Calculated properties

DFT-PBE run on ordered Cd0.5Hg0.5Se0.25Te0.75 [Cm, #8] finished: mixing energy relative to Cd4SeTe3 and Hg4SeTe3 in the Cm structure = 2.992 meV per atom